We ran r²SCAN shifted to the HSE06 gap on triclinic LaAlO3 (#2) and found that its index of refraction at 38° to the a-axis for a wavelength of 589 nm is 1.84, its n(589 nm) at 44° from the b axis is 1.86 and its principal refractive index at 589 nm (axis inclined 29° to c) is 1.88. We ran DFT-HSE06 on orthorhombic EuInBr3 (#63) and found that its calculated band-gap energy is 2.5 eV. We ran DFT-r2SCAN on trigonal CsPtAtO6 (#149) and found that its E above hull is 73 meV/atom, its theoretical density is 6.22 g/cm3 and its formation energy per atom including spin-orbit coupling is -0.618 eV/atom. We ran DFT-r2SCAN on orthorhombic Pd3In2As (#63) and found that its Bader partial charge averaged over Pd sites is -0.43 e, its Bader partial charge averaged over In sites is 0.65 e and its Bader partial charge averaged over As sites is -0.01 e. We ran DFT-r2SCAN on LaNiCuGa2 (P4/nmm) and found that its enthalpy of formation is -0.5 eV/atom. We ran DFT-r2SCAN on tetragonal VMn4Ni15 (#123) and found that its atomic volume is 11 A^3/atom. When triclinic C28H20N2 (#2) is calculated with DFT-HSE06, the calculated band-gap energy is 2.2 eV. When Ac2SiBr2 (P-3m1) is calculated with r²SCAN+rVV10, the calculated direct band gap is 0.63 eV and the calculated SOC-corrected band gap is 0.55 eV. When La3Au2Zn3 (Cmcm) is calculated with DFT-r2SCAN, the 400–700 nm absorption cross section per volume of a sphere in water in the small-particle limit is 28 μm²/μm³ and the 700–1350 nm absorption cross section per volume of a sphere in water in the small-particle limit is 4.6 μm²/μm³. When Ni3IrSb8 (P2/m) is calculated with DFT-r2SCAN, the imaginary part of the dielectric constant due to interband transitions at 3 eV is 21 and the imaginary part of the dielectric constant due to interband transitions at 5 eV is 8.4. We ran DFT-r2SCAN on cubic TmAuSn (#216) (remark: 4f levels left out) and found that its dE_g/dP is 7.7 meV/GPa, its calculated band gap volume deformation potential is -0.73 eV, its calculated change in the smallest direct energy gap per unit volumetric strain is -8.35 eV and its bulk modulus (K) is 94.9 GPa. When Zr6NiSn2H10 (P-62c) is calculated with DFT-r2SCAN, the colour parameter L* is 76, the CIE 1976 a* coordinate is 1, the b* value is 1 and the colour coordinate C* (CIELAB) is 1. When CaCu5-type YbNi5 is calculated with DFT-r2SCAN, the colour parameter L* is 82, the CIE 1976 a* coordinate is 2, the b* value is 2 and the colour coordinate C* (CIELAB) is 3. We ran r²SCAN+rVV10 shifted to the HSE06 gap on KTl2PaBr8 (P2/m) and found that its index of refraction at 25° to the a-axis for a wavelength of 589 nm is 1.99, its nb(589 nm) is 2.04 and its principal refractive index at 589 nm (axis inclined 23° to c) is 2.11. When monoclinic IrTeSe4 (#12) is calculated with r²SCAN+rVV10, the reflectance at 450 nm is 51 %, the reflectance at 550 nm is 53 %, the reflectance at 633 nm is 53 % and the reflectance at 650 nm is 53 %. We ran DFT-HSE06 on triclinic Fe3Ga2Si3 (#2) and found that its maximum absolute local magnetic moment on Fe (atomic-sphere integration) is 1.78 μ_B. We ran r²SCAN+rVV10 shifted to the HSE06 gap on SrSn3S4 (Pm) and found that its calculated optical absorption onset relative to Eg is 0.08 eV, its direct absorption edge (α = 10 μm⁻¹) is 1.97 eV, its α_dir(589 nm) is 15 per μm and its ideal PCE at 0.5 μm absorber thickness (direct transitions only) is 29.4 %. We ran r²SCAN shifted to the HSE06 gap with spin–orbit coupling on monoclinic PbBi2F8 (#12) and found that its principal refractive index at 589 nm (axis inclined 26° to c) is 1.89, its nb(589 nm) is 1.92 and its index of refraction at 14° to the a-axis for a wavelength of 589 nm is 1.93. We ran DFT-r2SCAN on orthorhombic Ca2Pt2Zn (#71) and found that its K0 is 87 GPa. We ran r²SCAN with spin–orbit coupling on K2H7P3O9 (P-1) and found that its spin-splitting energy ΔE (VB) is 0.00 meV, its linear spin-splitting coefficient for holes is 0.00 eV Å, its spin-orbit-induced spin splitting in the conduction band is 0.00 meV and its spin-splitting strength α in the conduction band is 0.00 eV Å. We ran r²SCAN+rVV10 on orthorhombic Sr2GaSbSe5 (#36) and found that its enthalpy of formation is -1.4 eV/atom. We ran r²SCAN+rVV10 on orthorhombic TaC2H6SeCl5 (#36) and found that its electron effective mass is 8.50 m₀. We ran DFT-r2SCAN on hexagonal Au7P10I (#189) and found that its K0 is 89 GPa. We ran DFT-r2SCAN on hexagonal Ti6Si2S (#189) and found that its product of resistivity and electron mean free path along the least favourable axis is 29.8 ×10⁻¹⁶ Ω m². When monoclinic NaMo3O8 (#12) is calculated with DFT-HSE06, the calculated band-gap energy is 2.3 eV. We ran DFT-r2SCAN on tetragonal Ti4Mn3Cu (#123) and found that its atomic volume is 14 A^3/atom. We ran DFT-r2SCAN on rhombohedral Li8Zn2Ge3 (#167) and found that its imaginary part of the dielectric constant due to interband transitions at 3 eV is 18 and its imaginary part of the dielectric constant due to interband transitions at 5 eV is 7.8. When tetragonal MnPt6Al (#123) is calculated with DFT-r2SCAN, the shear modulus is 86.5 GPa, the Young's modulus (Y) is 231 GPa, the negative ratio of transverse to axial strain is 0.34, the theoretical density is 17.5 g/cm3, the bulk modulus (K) is 236 GPa and the universal anisotropy index A^U is 0.39. When hexagonal Ta4AuC2P (#187) is calculated with DFT-r2SCAN, the mean atoms-in-molecules (AIM) basin volume for Ta is 12.4 Å3, the mean atoms-in-molecules (AIM) basin volume for Au is 23.0 Å3, the mean atoms-in-molecules (AIM) basin volume for C is 11.5 Å3 and the mean atoms-in-molecules (AIM) basin volume for P is 17.6 Å3. We ran DFT-r2SCAN on orthorhombic TaV2WMo5 (#36) and found that its mean atoms-in-molecules (AIM) basin volume for Ta is 16.2 Å3, its mean atoms-in-molecules (AIM) basin volume for V is 11.1 Å3, its mean atoms-in-molecules (AIM) basin volume for W is 17.9 Å3 and its mean atoms-in-molecules (AIM) basin volume for Mo is 16.4 Å3. When tetragonal ZrCuAs2 (#129) is calculated with DFT-r2SCAN, the Bader partial charge averaged over Zr sites is 1.66 e, the Bader partial charge averaged over Cu sites is 0.12 e and the Bader partial charge averaged over As sites is -0.89 e. We ran r²SCAN+rVV10 on monoclinic C18H16ClNO (#4) and found that its mean atoms-in-molecules (AIM) basin volume for C is 10.4 Å3, its mean atoms-in-molecules (AIM) basin volume for H is 6.8 Å3, its mean atoms-in-molecules (AIM) basin volume for O is 13.3 Å3, its mean atoms-in-molecules (AIM) basin volume for N is 10.7 Å3 and its mean atoms-in-molecules (AIM) basin volume for Cl is 30.3 Å3.